Simulation summary

AlSb (F-43m), in shear on (111) along [-1-12], other stresses relaxed / GGA-PBEsol / true shear stress at a shear strain of 1.4%: 0.34 GPa / true shear stress at a shear strain of 3.5%: 0.88 GPa / true shear stress at a shear strain of 7%: 1.83 GPa / true shear stress at a shear strain of 10.5%: 2.85 GPa / true shear stress at a shear strain of 14%: 3.90 GPa / true shear stress at a shear strain of 17.5%: 4.90 GPa
Nb (No. 229), in shear on (110) along [001], other stresses relaxed / GGA-PBEsol / true shear stress at a shear strain of 1.4%: 0.26 GPa / true shear stress at a shear strain of 2.4%: 0.40 GPa / true shear stress at a shear strain of 3%: 0.44 GPa / true shear stress at a shear strain of 3.5%: 0.46 GPa / true shear stress at a shear strain of 7%: 1.15 GPa / true shear stress at a shear strain of 10.5%: 2.53 GPa
RhSi (No. 198), B20 structure, in shear on (001) along [010], other stresses relaxed / r²SCAN / true shear stress at a shear strain of 15.7%: 11.6 GPa / true shear stress at a shear strain of 17.5%: 11.3 GPa / true shear stress at a shear strain of 21%: 5.85 GPa
Ge (No. 227), ordered alloy with oxygen at a site fraction x = 1/16 on the germanium sublattice, neutral Ge15O cell of symmetry Imm2, in shear on (111) along [11-2], other stresses relaxed / r²SCAN (remark: the cell distorts with no load, and only one orientation of that was followed) / true shear stress at a shear strain of 1.4%: 0.46 GPa / true shear stress at a shear strain of 3.5%: 1.15 GPa / true shear stress at a shear strain of 7%: 2.15 GPa / true shear stress at a shear strain of 10.5%: 3.01 GPa / true shear stress at a shear strain of 14%: 3.69 GPa / true shear stress at a shear strain of 17.5%: 4.17 GPa